[GGA-PBEsol] B1 MgO in which 1 Mg atoms are replaced by Li and 1 O atoms by F, in 16 formula units, stress-free I4mm cell, most stable atomic arrangement found (remark: not checked against measurements): lowest zone-center optical phonon (32-atom cell, no LO-TO splitting) = 237 cm-1, highest zone-center optical phonon (32-atom cell, no LO-TO splitting) = 595 cm-1
[GGA-PBEsol] (Be, W) co-doped rutile TiO2 with 1 Be and 1 W on Ti sites in 16 formula units, lowest-energy configuration found, zero stress, space group P1 (remark: not checked against measurements; the rutile cell is partly reconstructed; the rutile cell can't hold a distortion that may lower it): lowest zone-center optical phonon (48-atom cell, no LO-TO splitting) = 61 cm-1, highest zone-center optical phonon (48-atom cell, no LO-TO splitting) = 909 cm-1
[GGA-PBEsol] perovskite SrZrO3 with 2 substitutional Sc_Zr and 1 V_O in 8 formula units, most stable configuration found, stress-free, Pm symmetry (remark: not checked against measurements): lowest zone-center optical phonon (39-atom cell, no LO-TO splitting) = 57 cm-1, highest zone-center optical phonon (39-atom cell, no LO-TO splitting) = 774 cm-1
[GGA-PBEsol] a (001) superlattice of perovskite SrTiO3 and SrZrO3, 1 and 3 cation planes in turn, stress-free, space group Pc (remark: not checked against measurements; its force constants are noisier than usual): lowest zone-center optical phonon (80-atom cell, no LO-TO splitting) = 52 cm-1, highest zone-center optical phonon (80-atom cell, no LO-TO splitting) = 792 cm-1
[GGA-PBEsol] perovskite cell of 8 SrTiO3 units with 4 of its strontium atoms replaced by calcium, one quasi-random supercell, (111)-oriented film, +2% epitaxial strain, P1 symmetry (remark: not checked against measurements): lowest zone-center optical phonon (40-atom cell, no LO-TO splitting) = 38 cm-1, highest zone-center optical phonon (40-atom cell, no LO-TO splitting) = 794 cm-1
[GGA-PBEsol] (Gd, F) co-doped rutile TiO2 with 1 Gd replacing Ti and 1 F replacing O in 16 formula units, space group Cm, lowest-energy configuration sampled, fully relaxed at zero pressure (remark: not checked against measurements; the rutile cell can't hold a distortion that may lower it): lowest zone-center optical phonon (48-atom cell, no LO-TO splitting) = 53 cm-1, highest zone-center optical phonon (48-atom cell, no LO-TO splitting) = 811 cm-1
[GGA-PBEsol] perovskite compound LaLuO3, epitaxial (110) film, in-plane biaxial strain of +2%, orthorhombic Pnma (remark: not checked against measurements): lowest zone-center optical phonon (20-atom cell, no LO-TO splitting) = 78 cm-1, highest zone-center optical phonon (20-atom cell, no LO-TO splitting) = 631 cm-1
[GGA-PBEsol] BaTiO3 perovskite, 4 Ba replaced by K and 4 Ti replaced by Ta, 8 formula units, one SQS, stress-free, space group Cc (remark: not checked against measurements): lowest zone-center optical phonon (40-atom cell, no LO-TO splitting) = 74 cm-1, highest zone-center optical phonon (40-atom cell, no LO-TO splitting) = 886 cm-1
[GGA-PBEsol] perovskite compound GdScO3, (111) epilayer with +2% biaxial strain, sp. gr. P21/c (remark: not checked against measurements): lowest zone-center optical phonon (20-atom cell, no LO-TO splitting) = 84 cm-1, highest zone-center optical phonon (20-atom cell, no LO-TO splitting) = 654 cm-1